Computed values

Compound  Symmetry  Theory  TASK-calculated energy separation between the lowest direct gap and the fundamental gap [eV]
BaCdGeS4  No. 40  TASK  0.00